DFT results

## AlN(10-10), with one F on each top Al and one H on each top N, after replacing 3.2 N per nm² by 3 F each, 0.93 nm² cell
r2SCAN+rVV10 results
remark: a rebuilt layer, which a real surface needn't reach; from a provisional projection
pre-modification mean ICOHP of the back bonds to N that survive, at surface Al that becomes bonded to 1 added F: -5.63 eV
avg. ICOHP (Al–N back bonds, intact), after modification, surface Al bound to 1 added F: -5.93 eV

## Br-exchanged β-Si3N4(0001) (initially 6.0 NH2 and 6.0 NH per nm², 6.0 NH2 per nm² replaced by Br), cell area 1.50 nm²
r2SCAN+rVV10 results
remark: from a provisional projection
pre-modification mean ICOHP of the back bonds to N that survive, at surface Si that becomes bonded to 1 added Br: -8.21 eV
avg. ICOHP (Si–N back bonds, intact), after modification, surface Si bound to 1 added Br: -8.15 eV